First-principles data

- MoPt2S6 [C2/m]: rVV10 volume 20 Å³/atom